Ge5 Si7 (#156), -1% [1-100] uniaxial strain; DFT (PBEsol); energy relative to the unstrained cell: 0.973 meV/atom; uniaxial stress, positive in tension: -1.302 GPa
Mn2 O4 Y1 (#15), +1% biaxial strain parallel to (001); SevenNet-0 (machine-learned potential) (remark: not the ground state); energy relative to the unstrained cell: 1.437 meV/atom; mean in-plane stress, positive in tension: 1.696 GPa
Hg1 Lu1 V1 (#42), -3% equibiaxial strain in (010), other strain components zero; DFT (PBEsol) (remark: doubtful); energy relative to the unstrained cell: 28.04 meV/atom
Zn2Sc2O5 (P63/mmc), -0.75% biaxial strain in the (11-20) plane; DFT (PBE); energy relative to the unstrained cell: 0.996 meV/atom; mean in-plane stress, positive in tension: -1.570 GPa
Co1 Ni3 Si4 (#6), applied [100]–[010] shear of +1.5%; MACE-MPA-0 (machine-learned potential); energy relative to the unstrained cell: 1.089 meV/atom; shear stress: 1.944 GPa
Ge1 Si2 (#12), +3.6% [100] uniaxial strain; optB86b-vdW; energy relative to the unstrained cell: 12.94 meV/atom; uniaxial stress, positive in tension: 5.365 GPa
CuAl2-type AgIn2, +3.6% equibiaxial strain in (100), other strain components zero; DFT (PBE) (remark: doubtful); energy relative to the unstrained cell: 18.93 meV/atom
Ge1 Mo1 Si1 (#107), +3% biaxial strain parallel to (001); DFT (PBEsol); energy relative to the unstrained cell: 32.20 meV/atom; mean in-plane stress, positive in tension: 11.44 GPa
Ba2 Hf1 P4 Zr1 (#99), +1% biaxial strain parallel to (001); PET-OMAD-S (machine-learned potential); energy relative to the unstrained cell: 2.257 meV/atom; mean in-plane stress, positive in tension: 1.303 GPa
Ge1 Si1 (#9), -1% biaxial strain parallel to (010); Tersoff (force field); energy relative to the unstrained cell: 2.601 meV/atom; mean in-plane stress, positive in tension: -1.970 GPa
As4 Ge2 Sr3 (#14), +1% biaxial strain parallel to (001); PET-MAD-S 1.6 (machine-learned potential); energy relative to the unstrained cell: 1.213 meV/atom; mean in-plane stress, positive in tension: 0.704 GPa
Pb1 Sn1 (#166), -1.5% biaxial strain parallel to (10-10); DFT (PBE) (remark: doubtful); energy relative to the unstrained cell: -2.171 meV/atom